Simulation summary

Compound; Symmetry; Theory; Result
Ba3CaIr2O9; C2/c; r²SCAN; "largest on-site spin moment (sphere-integrated) 0.34 μB; ΔE (lowest non-altermagnetic order minus lowest altermagnetic order) -11 meV per magnetic atom"
YPdTeO6; P-31c; r²SCAN; largest on-site spin moment (sphere-integrated) 0.57 μB